Computed values

compound & space group & case & theory & remark & result \\
\hline
monoclinic Fe$_{3}$Pt$_{4}$Ni$_{2}$ & C2/m, no. 12 & (100)-oriented surface, thickness t = 15.7 Å & PBEsol & - & vacuum work function 4.75 eV \\
orthorhombic Fe$_{2}$Co$_{5}$Ge & Pbam, no. 55 & - & PBEsol+DMFT & - & largest local d moment surviving at long times in the paramagnet 2.441 μ_B; highest instantaneous on-site magnetic moment of the d electrons 2.695 μ_B \\
MgHfPd2 & Fm-3m & - & HSE06 & - & DOS within ~0.4 eV of E$_{F}$ 0.495 states/eV per atom \\
triclinic Zn$_{12}$Si$_{5}$GeO$_{24}$ & P1, no. 1 & - & rigid-ion Morse (force field) & - & V/N 12.5 Å³ per atom \\
6H-BaFeO3 & P63/mmc & - & N12 & - & DOS within ~0.4 eV of E$_{F}$ 0.292 states/eV per atom; spin polarisation near the Fermi level -54.64 %; largest atomic spin magnetic moment 3.446 μ_B \\
rhombohedral ordered Cd$_{0.4}$Zn$_{0.6}$Se & R3m, no. 160 & (11$\bar{2}$0)-oriented surface, thickness t = 8.2 Å & SOGGA & - & VBM depth below vacuum 5.65 eV \\
BaZnP2O7 & P-1 & Sb substituting for Zn, 1 in 4 & optPBE-vdW & - & net magnetic moment of the simulation cell (spin only) 1 μ_B; largest atomic spin magnetic moment 0.386 μ_B \\
monoclinic PdNiSn$_{4}$ & P2$_{1}$/c, no. 14 & (010)-oriented surface, thickness t = 3.5 Å & r2SCAN & - & surface energy 0.77 J/m^2 \\
monoclinic In$_{3}$GaP$_{2}$Sb$_{2}$ & Pm, no. 6 & neutral P monovacancy (next to 2 Ga and 2 In), 32-atom host supercell & r2SCAN & - & avg. 1NN radial relaxation around the defect (+ outward, − inward) -0.538 Å; largest atomic shift in the host crystal 2.593 Å \\
Heusler MnCo2Si & Fm-3m & In substituting for Co, 6.25% In & LDA & - & DOS within ~0.4 eV of E$_{F}$ 0.616 states/eV per atom; spin polarisation near the Fermi level -6.98 %; net magnetic moment of the simulation cell (spin only) 39.67 μ_B; largest atomic spin magnetic moment 2.900 μ_B \\
trigonal Ge$_{3}$Bi$_{11}$SeTe$_{21}$ & P31m, no. 157 & - & r2SCAN+rVV10 & - & largest atomic spin magnetic moment 0.178 μ_B \\
orthorhombic Ba$_{3}$LaO$_{4}$ & Pmn2$_{1}$, no. 31 & (110)-oriented surface, thickness t = 11.5 Å & LDA & doubtful: it includes the strain energy of another functional's geometry & surface energy 0.37 J/m^2 \\
In4GaP2As3 & C2 & (100) surface, 9.3 Å film & HSE06 & - & VBM depth below vacuum 4.79 eV \\
tetragonal TiRu$_{5}$Al$_{4}$ & P4/mmm, no. 123 & neutral Al monovacancy (site 2 of 2), supercell size: 40 atoms, reference: pure elements & HSE06 & doubtful: it includes the strain energy of another functional's geometry & defect formation energy 5.59 eV \\
tetragonal Hf$_{4}$TaNb$_{3}$N$_{4}$ & I4mm, no. 107 & - & r2SCAN & - & ΔH$_{f}$ -1.23 eV atom⁻¹ \\
trigonal HfWN & P3m1, no. 156 & (11$\bar{2}$0)-oriented surface, thickness t = 7.8 Å & HSE12s+SOC & doubtful: it includes the strain energy of another functional's geometry & surface energy 2.45 J/m^2 \\